Simulation summary

r2SCAN meta-GGA run on LiMoC2 (R-3m), (11-20) surface, 9.2 Å film finished: density of states within about 0.2 eV of the Fermi energy = 0.379 states/eV per atom
PBEsol+D3(BJ) run on InSbTe3 (R3m, No. 160), isolated sheet, 3 ML (remark: doubtful) finished: density of states within about 0.2 eV of the Fermi energy = 0.160 states/eV per atom